Simulation summary

| Formula | Symmetry | Method | Remark | Formation energy [eV per atom] |
|---|---|---|---|---|
| trigonal WMo$_{3}$SeTe$_{7}$ | P3m1 | LDA | doubtful: it includes the strain energy of another functional's geometry | -0.23 |